DFT results

| Crystal | Case | Theory | Remark | Stable charge across the gap of amorphous InGaZn4O7 [e] |
|---|---|---|---|---|
| interstitial F near the a-Al₂O₃/a-InGaZn₄O₇ interface | d = 0.3 Å into a-Al₂O₃ (interface 1), coordination 2 Al for charge +3 and 1 Al + 1 Zn for charge -1 | TASK | one site in one model; shallow levels aren't counted; a charge that is stable in HSE06 wasn't tried in r2SCAN | -1 |
| interstitial C near the a-HfO₂/a-InGaZn₄O₇ interface | 4.3 Å into the amorphous HfO2 from interface 1, bonded to 3 O at charge +4, bonded to 1 Hf + 2 O at charge +2 | HISS | one site in one model; shallow levels aren't counted; includes a wider rearrangement of the stack | 4 |